{"formula": "30 nm of Ge with 4×10²⁰ cm⁻³ Ga on 1×10¹⁸ cm⁻³ P, after 60 s at 700 °C", "xc": "VASP (LDA)", "active dopant concentration at the surface [10¹⁹ cm⁻³]": 32.6}